Calculated properties

Q: What does DD-PBE0 on HSE06 geometries give for a nitrogen-for-oxygen substitution (N_O) in tetragonal rutile SnO2 (charge 0, spin 1/2, about C2v symmetry, nucleus: Sn with 5 O at 2.03 to 2.07 Å and 1 N at 2.10 Å, 2.1 Å from the atom with the most spin) (remark: the isotropic part lacks core polarization)?
A: The a_iso(¹¹⁹Sn) is 309 MHz and the anisotropic part (A∥ − a)/2 of the ¹¹⁹Sn hyperfine interaction is 9.15 MHz.